Simulation summary

| Formula | System | Theory | Remark | Result |
|---|---|---|---|---|
| clean Ge(001)-(2×1) | reaction Si2H6(g) → SiH3* + SiH3* (dissociative adsorption; the two halves go to the two atoms of one dimer) at whichever two nearby dimer atoms give the lowest path (bare Ge and bare Ge), in-plane supercell area 2.56 nm² | rev-vdW-DF2//r2SCAN+rVV10 | not checked against measurements | reactant adsorption energy (negative if bound) -0.44 eV; product energy referenced to the separated reactants -1.60 eV |
| bare monoclinic HfO2(-111) | etch step ClF3(g) → ClF (on 1 O) + 2 F (each on 1 Hf) (ClF3 breaking its Cl-F bond), 1.31 nm² cell | ωB97M-V//r2SCAN+rVV10 | not checked against measurements | reactant adsorption energy before reaction (negative means binding) -0.88 eV; energy of reaction, separated reactants to product -4.00 eV |
| H-terminated Si(001)-(2×1) | reaction GeCl2(g) + H* → GeHCl2* (insertion in a surface bond) at a surface Si atom, A$_{cell}$ = 2.36 nm² | RPBE//r2SCAN+rVV10 | not checked against measurements | E$_{ads}$ before reaction (negative = bound) 0.32 eV; final-state energy referenced to the separated reactants -0.15 eV |
| α-cristobalite SiO2(101) with 4.9 single silanols per nm² | etch step (*O)3SiBr + HCl(g) → (*O)2SiBrCl + *OH (HCl breaking the Si-O back bond), 1.63 nm² cell | RPBE//r2SCAN+rVV10 | not checked against measurements | E$_{ads}$ of the reactant (negative if bound) -0.07 eV; relative energy of the product (separated reactants = 0) 1.37 eV; energy change on forming the product from the separated reactants at the most favourable site identified 0.57 eV |
| β-Si3N4(0001) with 6.0 NH2 and 6.0 NH per nm² | reaction N-H* + SiH2Cl2 → N-SiH2Cl* + HCl (first ligand exchange), 1.50 nm² cell | RPBE//r2SCAN+rVV10 | not checked against measurements | reactant adsorption energy (negative if bound) 0.47 eV; energy change on going from the separated reactants to the separated products 0.42 eV; overall reaction energy at the best site found, separated reactants to separated products 0.36 eV; energy of reaction from isolated reactants to adsorbed products, before any product desorbs 0.48 eV; E$_{des}$ (product) -0.05 eV |
| GaN(10-10) with NH$_2$ on every surface Ga and H on every surface N, one per atom | reaction N-H* + MoO2Cl2 → N-MoO2Cl* + HCl (first ligand exchange), in-plane supercell area 0.99 nm² | HSE06-D3(BJ)//r2SCAN+rVV10 | not checked against measurements | reactant adsorption energy (negative if bound) -1.91 eV; energy change on going from the separated reactants to the separated products -0.39 eV; overall reaction energy at the best site found, separated reactants to separated products -0.76 eV; energy of reaction from isolated reactants to adsorbed products, before any product desorbs -1.99 eV; E$_{des}$ (product) 1.59 eV |
| H-terminated Si(001)-(2×1) except at the reaction site | reaction SiH2Cl2(g) → SiHCl2* + H* (dissociative adsorption; SiHCl2 goes to the Ge atom and H to the Si atom) at the two atoms of one dimer (bare Si and bare Ge), in-plane supercell area 2.36 nm² | rev-vdW-DF2//r2SCAN+rVV10 | not checked against measurements | reactant adsorption energy (negative if bound) -0.36 eV; product energy referenced to the separated reactants -1.96 eV |
| fluorinated β-Ga$_2$O$_3$ (010) surface with an F coverage of 11.6 nm⁻² | ligand transfer F* + BBr3 → Br* + BFBr2, which hands Br to a top Ga atom (originally bonded to 3 F and 2 O), 1.37 nm² slab cell | r2SCAN+rVV10 | not checked against measurements; the surface is metastable, as it has a lower form | reactant adsorption energy before reaction (negative means binding) -1.80 eV; reaction energy from the separated reactants to the separated products, in the surface's lowest form found -1.28 eV |
| unpassivated Ir(111) surface | reaction BCl3 → BCl2* + Cl* (dissociative adsorption), in-plane supercell area 1.02 nm² | r2SCAN+rVV10 | not checked against measurements | reactant adsorption energy (negative if bound) -1.37 eV; product energy referenced to the separated reactants -1.71 eV; best-site reaction energy, separated reactants to product (best of the sites found) -1.92 eV |
| Ru(0001), with a quarter layer of O in hcp hollows (2×2) | etch step *Ru + *OH + HBr(g) → *Ru-Br + H2O(g) (HBr turning OH into H2O; once the site has reacted with 1 HBr), 1.01 nm² slab cell | rev-vdW-DF2//r2SCAN+rVV10 | not checked against measurements; the reference surface relaxed to a lower form | reactant adsorption energy before reaction (negative means binding) -0.19 eV; lowest reaction energy found among the sites, separated reactants to separated products -1.57 eV; energy of reaction from the isolated reactants to the adsorbed products, without desorption -1.53 eV |
| H-precovered 4H-SiC(0001) surface with bilayer steps, bare only where the reaction needs open sites | reaction N2(g) → N2* (addition to dangling bonds; one N atom bonds to each site) at two neighbouring atoms of a step's edge (bare C and bare C), in-plane supercell area 2.62 nm² | rev-vdW-DF2//r2SCAN+rVV10 | not checked against measurements | reactant adsorption energy (negative if bound) -0.12 eV; product energy referenced to the separated reactants 0.27 eV |
| amorphous Al$_2$O$_3$ with an areal OH density of 7.2 groups/nm² | reaction O-H* + HfCl4 → O-HfCl3* + HCl (first ligand exchange), in-plane supercell area 1.11 nm² | r2SCAN+rVV10 | not checked against measurements; one patch of a glass that a learned potential made; other bonds change too | reactant adsorption energy (negative if bound) -2.57 eV; energy change on going from the separated reactants to the separated products -1.43 eV; energy of reaction from isolated reactants to adsorbed products, before any product desorbs -1.71 eV; E$_{des}$ (product) 0.29 eV |
| amorphous AlF$_3$ model | ligand transfer F* + AlCl(CH3)2 → CH3* + AlFCl(CH3), which hands CH3 to a top Al atom (originally bonded to 5 F), 1.39 nm² slab cell | ωB97M-V//r2SCAN+rVV10 | not checked against measurements; one site of one small amorphous model | reactant adsorption energy before reaction (negative means binding) -2.07 eV; energy change of reaction, separated reactants to products after desorption -0.10 eV; energy of reaction from the isolated reactants to the adsorbed products, without desorption -1.85 eV; reaction energy of the product desorption step 1.75 eV |
| RuAl (110) surface, no adsorbates | etch step NF3(g) → F (on 1 Ru) + NF2 (on 1 Ru) (NF3 breaking its N-F bond), 1.00 nm² slab cell | RPBE//r2SCAN+rVV10 | not checked against measurements; its electronic state is in doubt; r2SCAN+rVV10's magnetism here may be an artefact | reactant adsorption energy before reaction (negative means binding) -0.02 eV; energy of reaction, separated reactants to product -1.91 eV |
| amorphous InGaZnO4 with 6.9 OH per nm² | etch step HF(g) → F (on 1 In) + H (on 1 O) (HF splitting its H-F bond, starting over In and O), 1.16 nm² cell | RPBE//r2SCAN+rVV10 | not checked against measurements; one patch of a glass that a learned potential made; the surface is metastable, as it has a lower form | reactant adsorption energy before reaction (negative means binding) -0.23 eV; energy of reaction, separated reactants to product -0.39 eV |